Simulation summary

According to rev-vdW-DF2, phosphorus on the sulfur site (site 1 of 4) in ZrTeS<sub>4</sub> (Pmn2<sub>1</sub>) (substitution level 1/16) has an a-axis lattice constant of 3.721 angstrom, a b lattice parameter of 6.591 angstrom, a unit-cell parameter c of 11.58 angstrom, a doped-site bond distance d<sub>avg</sub>, averaged over the 3 nearest neighbours of 2.660 angstrom and a volumetric strain based on volume per atom of -0.552 %. At the rMS-RPBEl level, PdHf<sub>2</sub>H<sub>2</sub> (I4/mmm) shows a theoretical band gap of 0.00 eV. According to PBEsol, Ge substituting for Si (site 4 of 5) in RuNi4Si10 (R-3m) (10% Ge) has a near-Fermi-level density of states (DOS, window half-width ≈ 0.4 eV) of 0.286 states/eV per atom. At the HISS level, a neutral vacant yttrium site in CuYSi (P4/nmm) (24-atom simulation cell) shows a near-Fermi-level density of states (DOS, window half-width ≈ 0.4 eV) of 0.262 states/eV per atom. According to r2SCAN+SOC, the (11-20) surface of Sr2AsCl (R-3m) (8.9 Å film) has an EA of 2.27 eV. At the r2SCAN level, ZnRh<sub>5</sub>W<sub>4</sub>(101) surface (P4/mmm) (8.2 Å thick film) shows a near-Fermi-level density of states (DOS, window half-width ≈ 0.2 eV) of 0.711 states/eV per atom. According to PBEsol, lead on the titanium site in ilmenite-type TiZnO<sub>3</sub> (substitution level 1/8) has a substitution energy E<sub>sub</sub> of 7.41 eV. According to PBEsol, the (010) surface of Rb2NiS2 (Immm) (10.7 Å film) has an E<sub>vac</sub> − E<sub>F</sub> of 3.43 eV. At the PET-OMat-S (machine-learned potential) level, the (11-20) surface of Ru4RhNi (P3m1) (4.0 Å film) shows a γ<sub>surf</sub> of 2.80 J/m2. At the r2SCAN level, La2Zn2CdGa2 (C2/m) shows a K<sub>0</sub> of 64 GPa. According to HSE06, the (10-11) surface of Li6UO6 (R-3m) (10.3 Å film) has a theoretical band gap of 4.15 eV. According to PBEsol, the (001) surface of NbPtSi (Pnma) (14.7 Å film) has an E<sub>vac</sub> − E<sub>F</sub> of 4.55 eV.